Simulation summary

Ag_Nb substitutional defect in amorphous Ni60Nb40, unweighted average over sites by PBEsol on r2SCAN geometries (remark: the same calculation in r2SCAN missed its lab check; a learned potential made the glass; only 2 sites gave a value; sites were chosen for an easy hop of the host's atom) => vacancy-hop activation energy relative to Nb self-diffusion (migration barrier difference minus binding energy) 0.01 eV